SevenNet-0 (machine-learned potential) predicts that BaV2CoO8 (P-3) (remark: doubtful: it relaxed to a cell whose proportions differ from the given one's by over 8%) has a G_Hill of 18.86 GPa, a Hill-averaged Young's modulus of 45.98 GPa, a second-order elastic constant C11 of 48.08 GPa, a second-order elastic constant C12 of 5.32 GPa, a second-order elastic constant C13 of 23.02 GPa and a second-order elastic constant C33 of 55.52 GPa.
HISS+SOC gives the (110) surface of V3Ir (Fm-3m) (6.3 Å film) a density of states within about 0.2 eV of the Fermi energy of 0.555 states/eV per atom.